First-principles data

Hf3SnO8 (space group P-43m) was studied in SevenNet-l3i5 (machine-learned potential), where its mean atomic volume equals 11.3 Å3/atom.

Within Stillinger-Weber (force field), ordered CdS0.5Se0.5 (space group R3m, No. 160) is found to have a mean atomic volume of 26.2 Å3/atom.